Task: estimate the r2SCAN result for polar orthorhombic (Pca21) Hf0.5Zr0.5O2 with V on 12.5% of the cation sites and N on 6.25% of the anion sites (stress-free, one quasi-random Hf14Zr14V4O60N4 cell) (remark: not checked against measurements; the polar phase is strongly distorted; uncertain, as one strain is very soft).
Answer: isotropic aggregate bulk modulus, (K$_{V}$ + K$_{R}$)/2 167 GPa and modulus of rigidity (Hill average) 76 GPa

Task: estimate the r2SCAN+rVV10 result for Si/Ce co-substituted Pca2₁ ZrO$_{2}$ (Si on 6.25% of cation sites, Ce on 6.25% of cation sites) (stress-free, one quasi-random Zr28Si2Ce2O64 cell) (remark: not checked against measurements).
Answer: isotropic aggregate bulk modulus, (K$_{V}$ + K$_{R}$)/2 179 GPa and modulus of rigidity (Hill average) 86 GPa

Q: What does HSE06 give for polar orthorhombic (Pca21) ZrO2 with Gd on 6.25% of the cation sites and F on 3.12% of the anion sites (stress-free, one quasi-random Zr30Gd2O62F2 cell) (remark: not checked against measurements)?
A: The isotropic aggregate bulk modulus, (K$_{V}$ + K$_{R}$)/2 is 201 GPa and the modulus of rigidity (Hill average) is 101 GPa.

Task: estimate the PBEsol result for polar orthorhombic (Pca21) ZrO$_{2}$ with Co on 3.12% of the cation sites and compensating vacancies on 1.56% of the O sites (stress-free, one quasi-random Zr31CoO63 cell) (remark: not checked against measurements).
Answer: isotropic aggregate bulk modulus, (K$_{V}$ + K$_{R}$)/2 196 GPa and modulus of rigidity (Hill average) 95 GPa